Simulation summary

We ran G0W0 from r2SCAN on BaLi₂S₄Sn in #121 and found that its theoretical direct–fundamental quasiparticle gap difference (G₀W₀, electron–hole interaction neglected) is 0.00 eV.
When As₂BeGe in #122 is calculated with G0W0 from r2SCAN, the theoretical direct–fundamental quasiparticle gap difference (G₀W₀, electron–hole interaction neglected) is 0.37 eV.
When HgO₂Pd in #14 is calculated with G0W0 from r2SCAN, the theoretical direct–fundamental quasiparticle gap difference (G₀W₀, electron–hole interaction neglected) is 0.30 eV.
When AlGe₂Mg₂P₅ in #20 is calculated with G0W0 from r2SCAN, the theoretical direct–fundamental quasiparticle gap difference (G₀W₀, electron–hole interaction neglected) is 0.13 eV.
We ran G0W0 from r2SCAN on RbCa₂Mo₂O₈(OH)·H₂O in #8 and found that its theoretical direct–fundamental quasiparticle gap difference (G₀W₀, electron–hole interaction neglected) is 0.09 eV.
When ordered Mg₀.₈Cd₀.₂O in #12 is calculated with G0W0 from r2SCAN, the theoretical direct–fundamental quasiparticle gap difference (G₀W₀, electron–hole interaction neglected) is 0.51 eV.
When CaHgMo2O8 in I-4 is calculated with G0W0 from r2SCAN, the theoretical direct–fundamental quasiparticle gap difference (G₀W₀, electron–hole interaction neglected) is 0.09 eV.
We ran G0W0 from r2SCAN on Se₄Te₂W₃ in #8 and found that its theoretical direct–fundamental quasiparticle gap difference (G₀W₀, electron–hole interaction neglected) is 0.25 eV.